Compound  Case  Method  Remark  Result
the transition state of the gas-phase ligand exchange NbBr5 + SiH2Cl2 → NbBr4Cl + SiH2BrCl  singlet path  ωB97X-D3(BJ)  -  magnitude of the imaginary frequency 144 cm-1; total Hirshfeld charge on the first reactant's atoms 0.07 e
fcc Cu(111) / fcc Al(111) interface  bottom-up sequence, lattice matching 9:7 (surface cells), largest strain 0.7%, in-plane rotation of close-packed rows 19° per successive crystal  PBEsol + Landauer transport  the same calculation in r2SCAN missed its lab check; an idealized interface  specific resistance 0.328 fΩ m²; mean electron reflection probability (incident from the lower Cu) 20.0 %; mean electron reflection probability (incident from the upper Al) 38.2 %; Landauer conductance per area 0.8878 ×10¹⁵ S/m²